We ran r²SCAN+rVV10 with HSE06 band edges on CaCrO4(100) [I41/amd] with an Ag(110) [Fm-3m] overlayer (remark: this method failed a lab check: a barrier's change between two metals on one substrate) and found that its electron injection barrier is 0.272 eV and its hole injection barrier is 3.29 eV.

We ran r²SCAN+rVV10 with HSE06 band edges on Ge2As2Te5(0001) [P-3m1] with an YGe(001) [Cmcm] overlayer (remark: this method failed a lab check: a barrier's change between two metals on one substrate) and found that its electron injection barrier is 0.0783 eV and its hole injection barrier is 0.373 eV.